Computed values

r2SCAN gives Ta3Cr8Ga (space group P3m1) a density of states within about 0.4 eV of the Fermi level of 0.711 states/eV per atom.
r2SCAN gives VNi2Ga (space group P63/mmc) a density of states within about 0.4 eV of the Fermi level of 0.732 states/eV per atom.
HSE12s gives neutral In_i in In3La9C2 (space group P-3m1, #164) (calculated in a cell of 28 atoms) a density of states within about 0.4 eV of the Fermi level of 0.634 states/eV per atom.
r²SCAN+rVV10 predicts that PtAl8 (space group I4/mmm) has a density of states within about 0.4 eV of the Fermi level of 0.370 states/eV per atom.
r²SCAN+SOC predicts that Cd_Zr in ZrTe (space group P-6m2, #187) (1/18 substitution) has a density of states within about 0.4 eV of the Fermi level of 0.332 states/eV per atom.
revTPSS gives Mn_W (site 3 of 3) in MoW7 (space group P-4m2, #115) (dopant: Mn, 14.3%) a density of states within about 0.4 eV of the Fermi level of 0.622 states/eV per atom, a spin polarisation near the Fermi level of 15.16 %, a net spin moment of the cell of 1.123 μB and a largest spin moment on one atom of 1.455 μB.
MS-PBEl gives Ni2TaS3 (space group P21/m, #11) a density of states within about 0.4 eV of the Fermi level of 0.574 states/eV per atom.
PBEsol predicts that Be substituting for Si in CrB-type ScSi (space group Cmcm) (8.33% Be) has a density of states within about 0.4 eV of the Fermi level of 0.560 states/eV per atom.
HSE06+D3(BJ) predicts that Ta2Hf2TeS3Se4 (space group Cm, #8) has a density of states within about 0.4 eV of the Fermi level of 0.286 states/eV per atom.
r²SCAN+rVV10 predicts that neutral V_In in InCo4Mn (space group F-43m, #216) (calculated in a cell of 24 atoms) has a density of states within about 0.4 eV of the Fermi level of 0.816 states/eV per atom, a spin polarisation near the Fermi level of -58.60 % and a largest spin moment on one atom of 3.857 μB.
PBEsol gives Pt_Mo (site 1 of 2) in MoN (space group P31c, #159) (1/24 substitution) a density of states within about 0.4 eV of the Fermi level of 0.409 states/eV per atom.
SCAN gives InNi4Zr (space group F-43m, #216) a density of states within about 0.4 eV of the Fermi level of 0.784 states/eV per atom.
HSEsol gives Pt substituting for Ag (6-fold site) in YAg5 (space group F-43m) (1 in 20) a density of states within about 0.4 eV of the Fermi level of 0.409 states/eV per atom.
PBEsol gives Ga2Pt2Ba (space group I4/mmm, #139) a density of states within about 0.4 eV of the Fermi level of 0.554 states/eV per atom.
PBEsol predicts that Sr4Mg4GaSiSn2 (space group Pm) has a density of states within about 0.4 eV of the Fermi level of 0.301 states/eV per atom.
LDA gives Co_Ru (site 4 of 5) in IrRu4 (space group P-6m2, #187) (dopant: Co, 12.5%) a density of states within about 0.4 eV of the Fermi level of 0.937 states/eV per atom, a spin polarisation near the Fermi level of -0.80 %, a net spin moment of the cell of 1.059 μB and a largest spin moment on one atom of 1.054 μB.
PBEsol predicts that neutral V_Ti (site 2 of 2) in Ti3C2O (space group C2/m, #12) (calculated in a cell of 36 atoms) has a density of states within about 0.4 eV of the Fermi level of 0.295 states/eV per atom.
BEEF-vdW gives Mn substituting for Ir in BaIrNiSi2 (space group I-4m2) (1 in 5) a density of states within about 0.4 eV of the Fermi level of 0.488 states/eV per atom.
PBEsol gives neutral V_Hf (next to 4 C and 2 N) in ZrHfCN (space group I-4m2, #119) (calculated in a cell of 32 atoms) a density of states within about 0.4 eV of the Fermi level of 0.247 states/eV per atom.
SCAN+rVV10 gives substitutional vanadium on the Mo site in GaFeMo (space group P-62m, #189) (1/9 substitution) (remark: doubtful: the average over energy may be far from the value at the Fermi level itself, and can even change the other way) a density of states within about 0.4 eV of the Fermi level of 0.491 states/eV per atom.
HSE06 gives V5S4 (space group I4/m) a density of states within about 0.4 eV of the Fermi level of 0.378 states/eV per atom.
PBEsol gives Ni3CoY2Si2Ge2 (space group I212121, #24) a density of states within about 0.4 eV of the Fermi level of 0.545 states/eV per atom, a spin polarisation near the Fermi level of 1.18 %, a largest spin moment on one atom of 0.429 μB and an energy of mixing from Y2CoNi3Ge4 and Y2CoNi3Si4 in the P-4m2 structure of 5.073 meV/atom.
r2SCAN gives neutral V_Al in AlPd4Mg3 (space group I4/mmm, #139) (calculated in a cell of 32 atoms) a density of states within about 0.4 eV of the Fermi level of 0.349 states/eV per atom.
TM gives Pb substituting for Al in GaAlNP (space group P-4m2) (1 in 8) a density of states within about 0.4 eV of the Fermi level of 0.070 states/eV per atom.